{"compound": "H-terminated Si(110) (one H per surface Si atom)", "system": "etch step (*Si)SiF3 → *SiF + SiF2(g) (SiF2 leaving; once the site has reacted with 2 HF), 1.25 nm² cell", "method": "HSE06-D3(BJ)//r2SCAN+rVV10 with a ωB97M-V cluster correction", "remark": "r2SCAN+rVV10 missed its lab check on barriers; a lower path may exist; may include the relief of strain in an etched pit", "activation energy of the reverse reaction starting from the adsorbed products [eV]": 1.29}
{"compound": "β-Si3N4(0001) surface with 6.0 NH2 and 6.0 NH groups per nm²", "system": "etch step (*N)2(*NH)SiF + HF(g) + NH3(g) → (*N)(*NH)SiF2 + *NH + NH3(g) (HF breaking the Si-N back bond (to *N), with NH3 as the proton's relay), 1.50 nm² cell", "method": "rev-vdW-DF2//r2SCAN+rVV10", "remark": "r2SCAN+rVV10 missed its lab check on barriers; a higher saddle may lie on the way; the saddle covers only a later part of the step; the saddle covers only part of the step", "activation energy of the reverse reaction, measured from the adsorbed products [eV]": 0.09}
{"compound": "Ge(111), with one H on each top Ge atom", "system": "etch step (*Ge)Ge(OH)3 + HF(g) → *GeH + GeF(OH)3(g) (HF breaking the last Ge-Ge back bond; once the site has reacted with 2 H2O), 1.25 nm² cell", "method": "r2SCAN+rVV10", "remark": "this method missed its lab check on barriers; may include the relief of strain in an etched pit", "activation energy of the reverse reaction starting from the adsorbed products [eV]": 2.03}